Calculated properties

InGeTe3 (space group P-31m) was studied in self-consistent phonons (a learned potential corrected by r2SCAN+rVV10, on DFT's structure as the potential relaxed it when warm), where its vibrational free energy at 300 K by SCPH in a potential corrected to r2SCAN equals -57.6 meV per atom, its volume at 300 K by SCPH in a potential corrected to r2SCAN equals 32.24 Å³ per atom and its anharmonicity σ at 300 K by SCPH in a potential corrected to r2SCAN+rVV10 equals 0.244. Within self-consistent phonons (a learned potential corrected by r2SCAN, on DFT's structure as the potential relaxed it when warm), In2Ti2O7 (space group C2/m) is found to have a vibrational free energy at 300 K by SCPH in a potential corrected to r2SCAN of 40.0 meV per atom, a volume at 300 K by SCPH in a potential corrected to r2SCAN of 13.78 Å³ per atom and an anharmonicity σ at 300 K by SCPH in a potential corrected to r2SCAN of 0.223.